Simulation summary

crystal & space group & functional & shear modulus [GPa] & Young's modulus [GPa] & Poisson ratio & density [g/cm³] & hydrostatic bulk modulus [GPa] & universal anisotropy index \\
\hline
Mg$_2$Cr$_2$O$_7$ & C2/m, #12 & r²SCAN+U & 55.6 & 145 & 0.31 & 3.41 & 125 & 0.30 \\